First-principles data

Task: estimate the RPBE result for the (10-10) surface of Ir3Pd13Sb16 in P-3m1 (remark: on the second side of (10−10), next to Ir).
Answer: E_ads(dissociated CH₄, adjacent fragments, RPBE) 1.21 eV

Q: What does RPBE give for the In₂NiY(135) surface in Cmcm (remark: on (135), next to Ni and Y)?
A: The E_ads(dissociated CH₄, adjacent fragments, RPBE) is 0.36 eV.

Task: estimate the RPBE result for the ZnNiSb(110) surface in F-43m (remark: on (110), nearest to Ni).
Answer: E_ads(dissociated CH₄, adjacent fragments, RPBE) 1.30 eV